First-principles data

RuRh₂(11-20) (P-3m1) (slab thickness = 5.3 Å) was studied in HSE06, where its work function equals 4.79 eV.
Within PBEsol, the (11-20) surface of HfAgZn (P-6m2) (6.8 Å film) is found to have a work function of 4.54 eV.
Within SG4, Ca₆Zn₅Ga(010) (Cmmm) (slab thickness = 15.3 Å) is found to have a work function of 3.00 eV.
Within r2SCAN+SOC, ZrInSeS(11-20) (R3m) (slab thickness = 7.2 Å) is found to have a work function of 4.13 eV.